tetragonal Y₂Fe₃Si₅ (P4/mnc, No. 128)
functional: r2SCAN meta-GGA
bulk elastic modulus: 140 GPa

triclinic Ca₁₈HfSn₁₁O₄₂ (P1, No. 1)
functional: r2SCAN meta-GGA
bulk elastic modulus: 147 GPa

orthorhombic Ca₇Sc₂O₁₀ (Cmcm, No. 63)
functional: r2SCAN meta-GGA
bulk elastic modulus: 127 GPa

triclinic Ga₂₄NbB₇N₃₂ (P1, No. 1)
functional: r2SCAN meta-GGA
bulk elastic modulus: 195 GPa

tetragonal Ba₂HfRuSiO₃ (P4/nmm, No. 129)
functional: r2SCAN meta-GGA
bulk elastic modulus: 94 GPa

monoclinic Ru₃OsP₄ (Pm, No. 6)
functional: r2SCAN meta-GGA
bulk elastic modulus: 207 GPa

Cs2Hf4Ta2N9 (C2/m)
functional: r²SCAN+rVV10
bulk elastic modulus: 118 GPa

rhombohedral Ni₇Ir₂Al₈Si₂ (R3̄m, No. 166)
functional: r2SCAN meta-GGA
bulk elastic modulus: 183 GPa

orthorhombic ZnGaO(BO₃) (Pnma, No. 62)
functional: r2SCAN meta-GGA
bulk elastic modulus: 174 GPa

Na2La2Mn2AlO10 (I4/mmm)
functional: r2SCAN meta-GGA
bulk elastic modulus: 143 GPa

tetragonal ScHfP₂ (I4₁/amd, No. 141)
functional: r²SCAN+rVV10
bulk elastic modulus: 130 GPa

Sr₅(AsO₄)₃Cl apatite
functional: r2SCAN meta-GGA
bulk elastic modulus: 65 GPa

hexagonal BaSiC₃ (P6/mmm, No. 191)
functional: r2SCAN meta-GGA
bulk elastic modulus: 105 GPa

tetragonal Hf₃Ge (P4₂/n, No. 86)
functional: r2SCAN meta-GGA
bulk elastic modulus: 130 GPa

YWB4 (Pbam)
functional: r²SCAN+rVV10
bulk elastic modulus: 232 GPa

orthorhombic RhPt₂ (Cmcm, No. 63)
functional: r²SCAN+rVV10
bulk elastic modulus: 253 GPa